Relaxed structures from a DFT study of Al on Cd's site at the Te core of the 30° Shockley partial in CdTe (F-43m)

They can include metastable forms and reference structures, such as a clean host or a free molecule. Learned potentials proposed many of the starting structures, and made any amorphous part.

The defect in the dipole's cell (AlCd287Te288, charge -1), relaxed in r2SCAN:
576
Lattice="24.8616 -22.7179 1.0841 23.4425 22.7179 -1.3517 0 0 18.5481" pbc="T T T"
Cd 33.19 11.893 -0.668
Te 30.532 10.902 -0.553
Cd 17.088 11.753 -0.551
Te 17.128 14.612 -0.55
Te 19.799 7.02 -0.488
Te 27.89 7.091 -0.455
Cd 30.545 8.071 -0.53
Te 22.476 10.83 -0.488
Cd 25.149 11.795 -0.49
Te 25.179 14.636 -0.465
Cd 19.816 15.553 -0.473
Cd 27.852 15.612 -0.509
Cd 27.96 4.258 -0.358
Cd 22.473 7.983 -0.448
Te 19.888 18.404 -0.391
Te 27.914 18.446 -0.423
Cd 22.579 19.372 -0.374
Te 30.874 -0.512 -0.128
Cd 17.475 0.338 -0.058
Cd 25.521 0.469 -0.136
Cd 33.49 0.509 -0.125
Te 20.364 -4.269 0.134
Cd 31.1 -3.353 0.109
Cd 23.032 -3.309 0.061
Te 36.621 -4.218 0.209
Cd 36.603 -7.099 0.326
Te 17.782 -8.051 0.361
Al 15.064 -3.366 0.362
Cd 12.458 -7.097 0.6
Cd 39.332 -3.391 0.606
Te 9.77 -7.999 0.726
Te 12.561 -4.247 0.653
Cd 7.142 -3.274 0.841
Te 39.592 -0.51 0.903
Te 47.591 -0.499 0.853
Cd 44.94 0.467 0.913
Te 7.236 -0.445 0.958
Cd 4.594 0.506 1.081
Te 4.87 3.336 1.324
Cd 7.586 4.262 1.335
Cd 39.951 4.373 1.321
Te 7.652 7.109 1.439
Te 39.926 7.18 1.407
Cd 37.232 0.755 1.566
Te 13.133 3.133 1.588
Te 37.25 3.514 1.635
Cd 10.37 7.979 1.556
Cd 34.533 8.13 1.625
Te 34.529 10.946 1.642
Cd 13.072 11.782 1.643
Te 15.763 7.014 1.733
Cd 15.782 4.157 1.795
Te 31.897 7.118 1.785
Cd 18.442 7.966 1.821
Te 18.446 10.82 1.773
Te 26.507 10.866 1.827
Cd 21.125 11.771 1.827
Cd 29.175 11.834 1.769
Te 21.161 14.619 1.844
Te 29.192 14.667 1.8
Te 21.26 3.299 1.936
Cd 31.937 4.293 1.869
Te 23.857 7.077 1.876
Cd 26.527 8.029 1.86
Cd 23.84 15.581 1.855
Te 23.907 18.423 1.938
Cd 26.588 19.403 1.903
Cd 13.557 0.294 2.023
Te 29.308 3.292 1.967
Cd 23.931 4.241 1.969
Te 26.869 -0.492 2.192
Te 34.87 -0.508 2.206
Cd 21.526 0.482 2.184
Cd 29.523 0.464 2.175
Te 18.875 -0.471 2.276
Cd 24.397 -18.446 2.441
Te 24.371 -4.259 2.389
Te 32.49 -4.271 2.443
Cd 19.024 -3.281 2.426
Cd 27.048 -3.326 2.377
Te 21.713 -19.42 2.513
Te 24.469 -15.609 2.53
Cd 27.157 -14.659 2.5
Te 27.175 -11.816 2.527
Cd 29.864 -10.886 2.54
Te 29.849 -8.038 2.497
Cd 24.464 -7.093 2.488
Te 16.325 -4.252 2.531
Cd 35.186 -3.378 2.493
Cd 19.173 -14.622 2.626
Te 35.247 -11.875 2.622
Cd 21.827 -10.865 2.573
Te 21.788 -8.033 2.554
Cd 32.541 -7.131 2.552
Te 19.146 -11.798 2.677
Te 37.949 -8.065 2.658
Cd 16.405 -7.118 2.654
Cd 13.769 -10.866 2.847
Cd 40.647 -7.162 2.85
Te 13.748 -8.042 2.921
Te 40.704 -4.297 2.923
Cd 43.415 -3.371 3.014
Cd 11.165 -3.262 3.049
Cd 8.417 -7.076 3.057
Te 8.492 -4.254 3.119
Te 43.594 -0.519 3.222
Cd 40.978 0.508 3.229
Cd 8.553 0.544 3.263
Te 3.271 -0.474 3.394
Te 11.172 -0.474 3.362
Cd 0.618 0.481 3.447
Te 41.183 3.316 3.624
Te 8.952 3.342 3.654
Cd 38.586 8.116 3.738
Cd 11.726 4.151 3.844
Te 11.707 7.018 3.886
Te 35.899 7.218 3.933
Cd 35.855 4.417 3.966
Cd 14.399 7.945 4.047
Te 14.411 10.815 3.974
Cd 33.173 11.863 3.973
Cd 30.539 8.056 4.106
Te 22.484 10.851 4.149
Te 30.515 10.885 4.083
Cd 17.094 11.757 4.087
Cd 25.159 11.806 4.147
Te 17.13 14.615 4.087
Cd 27.856 15.617 4.126
Te 17.219 3.285 4.154
Te 33.284 3.319 4.194
Te 19.82 7.07 4.156
Te 27.883 7.085 4.18
Cd 22.497 8.009 4.193
Te 25.182 14.645 4.17
Cd 19.819 15.554 4.164
Te 19.888 18.404 4.246
Te 27.926 18.45 4.202
Te 25.299 3.295 4.299
Cd 19.892 4.229 4.251
Cd 27.955 4.252 4.277
Cd 22.58 19.371 4.264
Te 14.911 -0.487 4.516
Te 22.869 -0.482 4.509
Te 30.872 -0.51 4.509
Cd 25.525 0.468 4.501
Cd 33.49 0.51 4.512
Cd 17.537 0.49 4.608
Cd 28.405 -18.441 4.733
Te 28.412 -4.264 4.706
Cd 31.097 -3.351 4.746
Cd 22.999 -3.313 4.692
Te 25.711 -19.403 4.755
Cd 20.424 -18.436 4.84
Te 28.488 -15.599 4.817
Cd 31.187 -14.671 4.847
Cd 25.833 -10.874 4.844
Te 25.804 -8.034 4.813
Cd 28.487 -7.107 4.809
Te 20.327 -4.256 4.757
Te 36.621 -4.22 4.846
Te 20.467 -15.604 4.938
Cd 23.149 -14.652 4.854
Te 23.151 -11.815 4.891
Te 31.213 -11.82 4.862
Cd 33.917 -10.921 4.942
Te 33.916 -8.055 4.879
Cd 20.433 -7.084 4.865
Cd 17.794 -10.842 4.991
Te 17.756 -8.014 4.978
Cd 36.602 -7.102 4.961
Cd 15.001 -3.25 4.957
Te 15.12 -11.784 5.154
Cd 39.332 -3.392 5.243
Cd 12.407 -7.11 5.266
Te 9.73 -8.035 5.37
Te 12.401 -4.299 5.35
Cd 7.169 -3.287 5.456
Te 39.592 -0.511 5.541
Te 47.587 -0.5 5.491
Te 7.251 -0.454 5.59
Cd 44.937 0.468 5.551
Cd 4.608 0.503 5.72
Cd 12.505 0.317 5.861
Te 4.886 3.332 5.958
Cd 7.61 4.252 5.989
Cd 39.951 4.376 5.957
Te 39.926 7.183 6.043
Te 7.663 7.101 6.081
Cd 37.233 0.755 6.202
Te 13.038 3.171 6.178
Cd 10.388 7.95 6.226
Te 37.25 3.515 6.272
Cd 34.532 8.124 6.263
Te 34.528 10.939 6.28
Cd 13.069 11.787 6.279
Cd 15.748 4.085 6.448
Te 15.741 6.971 6.378
Te 31.895 7.114 6.422
Te 18.439 10.811 6.412
Cd 29.17 11.828 6.408
Te 29.176 14.658 6.44
Cd 31.935 4.289 6.506
Te 23.864 7.079 6.515
Cd 18.412 7.952 6.464
Cd 26.532 8.028 6.499
Te 26.504 10.863 6.465
Cd 21.118 11.766 6.466
Te 21.159 14.616 6.482
Cd 23.839 15.58 6.492
Cd 26.598 19.398 6.532
Te 21.277 3.302 6.583
Te 29.306 3.289 6.603
Cd 23.944 4.243 6.611
Te 23.913 18.422 6.573
Te 26.867 -0.493 6.831
Te 34.87 -0.508 6.842
Cd 21.53 0.479 6.818
Cd 29.521 0.462 6.814
Te 18.889 -0.474 6.904
Te 24.356 -4.254 7.02
Cd 27.035 -3.328 7.012
Cd 24.394 -18.445 7.078
Cd 27.154 -14.656 7.136
Te 29.847 -8.036 7.133
Cd 24.449 -7.088 7.125
Te 32.488 -4.269 7.079
Cd 35.185 -3.379 7.13
Cd 18.991 -3.298 7.084
Te 21.711 -19.418 7.152
Te 24.468 -15.607 7.167
Te 27.173 -11.814 7.163
Cd 21.817 -10.853 7.21
Cd 29.862 -10.884 7.175
Te 21.77 -8.021 7.188
Cd 32.539 -7.128 7.183
Te 16.351 -4.267 7.245
Cd 19.168 -14.606 7.261
Te 35.252 -11.895 7.267
Te 19.135 -11.782 7.306
Te 37.95 -8.062 7.295
Cd 16.411 -7.076 7.309
Cd 13.766 -10.86 7.486
Cd 40.648 -7.161 7.487
Te 13.755 -8.046 7.559
Te 40.705 -4.296 7.561
Cd 8.399 -7.081 7.7
Cd 43.417 -3.372 7.652
Cd 11.081 -3.218 7.67
Te 8.431 -4.265 7.781
Te 43.595 -0.519 7.86
Cd 8.645 0.434 7.903
Cd 40.979 0.509 7.865
Te 3.274 -0.477 8.026
Cd 0.621 0.479 8.081
Te 11.233 -0.492 8.171
Te 8.932 3.281 8.305
Te 41.183 3.318 8.26
Cd 38.584 8.113 8.375
Cd 11.699 4.042 8.518
Te 11.713 6.948 8.546
Cd 35.853 4.413 8.603
Te 35.898 7.213 8.572
Te 14.407 10.814 8.607
Cd 33.172 11.863 8.606
Cd 14.381 7.946 8.674
Cd 30.541 8.055 8.744
Te 30.515 10.883 8.721
Cd 17.091 11.757 8.723
Te 17.13 14.616 8.724
Te 17.203 3.233 8.793
Te 33.282 3.316 8.832
Te 19.815 7.057 8.786
Te 27.885 7.084 8.82
Cd 22.491 8.001 8.826
Te 22.48 10.844 8.786
Cd 25.154 11.801 8.785
Te 25.175 14.64 8.809
Cd 19.82 15.556 8.801
Cd 27.848 15.612 8.765
Te 25.305 3.296 8.941
Cd 19.857 4.211 8.876
Cd 27.961 4.252 8.917
Te 19.894 18.406 8.883
Te 27.904 18.445 8.85
Cd 22.588 19.372 8.901
Te 14.871 -0.563 8.991
Te 30.871 -0.513 9.147
Cd 25.522 0.468 9.141
Cd 33.489 0.507 9.149
Te 22.867 -0.48 9.151
Cd 17.45 0.39 9.226
Te 28.403 -4.265 9.342
Cd 23.008 -3.311 9.34
Te 25.713 -19.405 9.387
Cd 28.407 -18.444 9.359
Te 28.487 -15.601 9.449
Te 25.797 -8.032 9.446
Cd 28.482 -7.108 9.445
Te 20.341 -4.247 9.413
Cd 31.091 -3.355 9.383
Cd 20.422 -18.428 9.477
Cd 31.183 -14.666 9.476
Cd 23.147 -14.647 9.49
Te 23.146 -11.81 9.525
Te 31.213 -11.817 9.495
Cd 25.83 -10.872 9.481
Te 33.915 -8.044 9.511
Cd 20.422 -7.074 9.509
Te 36.622 -4.218 9.482
Te 20.464 -15.595 9.572
Cd 33.913 -10.906 9.566
Cd 17.794 -10.845 9.635
Te 17.753 -8.022 9.63
Cd 36.605 -7.1 9.599
Cd 15.053 -3.251 9.642
Te 15.119 -11.789 9.791
Cd 12.405 -7.084 9.887
Cd 39.333 -3.391 9.88
Te 9.733 -8.038 10.003
Te 12.409 -4.287 9.959
Cd 7.135 -3.279 10.117
Te 47.594 -0.499 10.129
Te 39.592 -0.51 10.177
Te 7.235 -0.448 10.236
Cd 44.943 0.467 10.187
Cd 4.596 0.503 10.357
Te 4.871 3.334 10.596
Cd 7.588 4.258 10.602
Cd 39.951 4.374 10.594
Te 7.654 7.107 10.711
Te 39.926 7.18 10.68
Cd 37.232 0.754 10.841
Cd 10.37 7.986 10.821
Te 13.119 3.176 10.884
Te 37.25 3.514 10.91
Cd 34.532 8.123 10.9
Te 34.526 10.937 10.916
Cd 13.074 11.785 10.918
Te 15.765 7.037 11.01
Te 18.449 10.831 11.049
Cd 29.17 11.831 11.043
Cd 15.773 4.179 11.053
Cd 31.935 4.288 11.145
Te 31.895 7.112 11.061
Cd 18.445 7.978 11.097
Cd 26.528 8.028 11.135
Te 26.503 10.864 11.102
Cd 21.129 11.777 11.103
Te 21.163 14.624 11.121
Te 29.18 14.662 11.077
Cd 23.843 15.584 11.133
Te 21.267 3.301 11.212
Te 29.306 3.288 11.244
Cd 23.935 4.24 11.246
Te 23.859 7.077 11.151
Te 23.913 18.425 11.216
Cd 26.597 19.402 11.185
Cd 13.601 0.317 11.282
Te 18.876 -0.485 11.533
Te 26.867 -0.494 11.47
Te 34.869 -0.509 11.479
Cd 21.516 0.479 11.453
Cd 29.521 0.461 11.452
Cd 24.398 -18.446 11.712
Te 24.355 -4.255 11.671
Te 32.489 -4.272 11.713
Cd 19.002 -3.304 11.741
Cd 27.034 -3.329 11.653
Te 21.714 -19.418 11.784
Te 24.47 -15.608 11.8
Cd 27.158 -14.659 11.772
Te 27.175 -11.816 11.796
Cd 21.816 -10.854 11.847
Cd 29.865 -10.887 11.811
Te 21.77 -8.022 11.826
Te 29.848 -8.039 11.767
Cd 24.449 -7.089 11.763
Cd 32.541 -7.133 11.823
Cd 35.185 -3.379 11.765
Cd 19.167 -14.605 11.9
Te 35.248 -11.869 11.894
Te 37.951 -8.062 11.932
Te 19.133 -11.781 11.952
Cd 16.41 -7.091 11.958
Te 16.36 -4.276 11.959
Cd 13.764 -10.864 12.119
Cd 40.649 -7.16 12.124
Te 13.75 -8.049 12.182
Te 40.707 -4.295 12.197
Cd 8.403 -7.077 12.324
Cd 43.419 -3.371 12.287
Cd 11.119 -3.277 12.29
Te 8.445 -4.257 12.419
Te 43.596 -0.519 12.495
Cd 8.567 0.543 12.536
Cd 40.979 0.508 12.501
Te 11.183 -0.473 12.597
Te 3.278 -0.474 12.675
Cd 0.624 0.479 12.724
Te 8.944 3.347 12.929
Te 41.184 3.316 12.897
Cd 38.586 8.11 13.011
Cd 11.706 4.195 13.115
Cd 35.855 4.415 13.241
Te 11.7 7.052 13.165
Te 35.898 7.215 13.21
Cd 33.171 11.864 13.24
Cd 14.4 7.953 13.325
Te 14.412 10.822 13.252
Te 17.213 3.289 13.416
Te 19.82 7.069 13.43
Cd 30.537 8.056 13.38
Te 22.484 10.85 13.425
Te 30.514 10.884 13.358
Cd 17.095 11.761 13.365
Cd 25.16 11.806 13.424
Te 17.131 14.618 13.363
Te 25.184 14.645 13.448
Cd 19.82 15.555 13.441
Cd 27.857 15.618 13.405
Te 33.284 3.317 13.471
Cd 19.887 4.228 13.518
Te 27.881 7.083 13.456
Cd 22.497 8.009 13.467
Te 19.889 18.406 13.521
Te 27.928 18.452 13.493
Cd 22.581 19.372 13.54
Te 25.296 3.292 13.578
Cd 27.952 4.25 13.554
Te 14.901 -0.48 13.82
Te 22.862 -0.487 13.783
Te 30.873 -0.511 13.784
Cd 17.525 0.489 13.833
Cd 25.518 0.464 13.776
Cd 33.49 0.508 13.787
Te 25.712 -19.404 14.026
Cd 28.406 -18.442 14.004
Te 28.413 -4.266 13.976
Cd 31.098 -3.352 14.017
Cd 22.993 -3.316 13.988
Cd 20.424 -18.436 14.111
Te 28.49 -15.6 14.089
Cd 23.15 -14.653 14.124
Cd 31.189 -14.671 14.118
Te 31.213 -11.821 14.133
Cd 25.834 -10.876 14.115
Te 25.804 -8.036 14.079
Cd 28.487 -7.109 14.08
Te 20.321 -4.26 14.082
Te 36.621 -4.219 14.118
Te 20.468 -15.604 14.204
Te 23.151 -11.816 14.157
Cd 33.917 -10.92 14.215
Te 33.916 -8.054 14.151
Cd 20.431 -7.087 14.151
Cd 36.602 -7.101 14.235
Cd 14.986 -3.247 14.248
Cd 17.792 -10.842 14.282
Te 17.752 -8.013 14.289
Te 15.12 -11.791 14.424
Cd 12.404 -7.107 14.504
Cd 39.333 -3.392 14.516
Te 9.729 -8.034 14.636
Te 12.389 -4.294 14.61
Cd 7.168 -3.283 14.764
Te 39.593 -0.511 14.813
Te 47.588 -0.5 14.765
Cd 44.938 0.467 14.824
Te 7.269 -0.449 14.874
Cd 4.622 0.502 14.998
Cd 12.449 0.34 15.079
Te 4.882 3.333 15.233
Cd 39.952 4.373 15.231
Cd 7.603 4.256 15.26
Te 39.927 7.179 15.318
Te 13.019 3.182 15.439
Te 7.659 7.104 15.358
Cd 37.233 0.754 15.477
Te 37.251 3.514 15.547
Cd 10.38 7.96 15.51
Cd 34.53 8.125 15.537
Te 34.524 10.941 15.552
Cd 13.067 11.789 15.556
Cd 15.733 4.073 15.702
Te 15.74 6.96 15.653
Te 31.893 7.116 15.697
Cd 18.41 7.944 15.739
Te 18.438 10.803 15.688
Te 26.509 10.865 15.741
Cd 21.117 11.762 15.742
Cd 29.175 11.834 15.683
Te 29.193 14.667 15.716
Cd 31.934 4.291 15.781
Te 23.859 7.073 15.79
Cd 26.528 8.028 15.774
Te 21.159 14.612 15.758
Cd 23.838 15.578 15.77
Cd 26.591 19.4 15.815
Te 21.262 3.288 15.856
Te 29.305 3.29 15.879
Cd 23.931 4.236 15.887
Te 23.909 18.421 15.851
Te 26.867 -0.494 16.105
Te 34.871 -0.509 16.117
Cd 21.521 0.466 16.09
Cd 29.521 0.463 16.089
Te 18.868 -0.49 16.153
Cd 24.395 -18.447 16.35
Te 24.375 -4.261 16.297
Cd 27.05 -3.327 16.286
Te 21.712 -19.419 16.422
Te 24.469 -15.609 16.437
Cd 27.155 -14.658 16.407
Te 27.174 -11.816 16.433
Cd 29.863 -10.885 16.447
Te 29.849 -8.037 16.404
Cd 24.462 -7.096 16.399
Te 32.49 -4.269 16.35
Cd 35.187 -3.379 16.403
Cd 18.979 -3.299 16.401
Cd 19.172 -14.622 16.533
Te 35.249 -11.886 16.546
Cd 21.827 -10.867 16.483
Te 21.786 -8.036 16.459
Cd 32.541 -7.129 16.456
Te 19.145 -11.798 16.58
Te 37.948 -8.06 16.57
Cd 16.404 -7.12 16.623
Te 16.274 -4.266 16.678
Cd 13.766 -10.882 16.753
Te 13.746 -8.06 16.808
Cd 40.646 -7.16 16.762
Te 40.704 -4.295 16.835
Cd 43.415 -3.371 16.925
Cd 11.122 -3.167 16.902
Cd 8.415 -7.069 16.965
Te 8.486 -4.248 17.075
Te 43.594 -0.519 17.133
Cd 40.978 0.508 17.139
Cd 8.661 0.443 17.186
Te 3.275 -0.475 17.3
Cd 0.622 0.481 17.355
Te 11.268 -0.454 17.451
Te 41.184 3.316 17.535
Te 8.926 3.289 17.581
Cd 38.585 8.109 17.65
Cd 11.691 4.044 17.782
Te 11.711 6.946 17.825
Te 35.898 7.215 17.846
Cd 35.854 4.414 17.877
Cd 14.381 7.938 17.948
Te 14.405 10.807 17.882
Te 17.161 3.166 18.063
Te 33.283 3.318 18.106
Cd 19.823 4.167 18.149
Te 25.303 3.297 18.214
Te 14.915 -0.83 18.386
Te 22.863 -0.482 18.424
Cd 28.406 -18.443 18.636
Te 28.414 -4.266 18.616
Te 25.711 -19.403 18.663
Te 28.484 -15.6 18.725
Te 25.808 -8.038 18.72
Cd 28.491 -7.109 18.719
Cd 20.425 -18.437 18.751
Te 20.468 -15.605 18.845
Cd 23.152 -14.656 18.764
Cd 31.179 -14.665 18.752
Te 23.155 -11.819 18.799
Te 31.21 -11.815 18.77
Cd 25.837 -10.878 18.755
Cd 33.91 -10.905 18.846
Te 33.914 -8.043 18.787
Cd 20.452 -7.099 18.783
Cd 17.803 -10.881 18.91
Te 15.12 -11.79 19.065
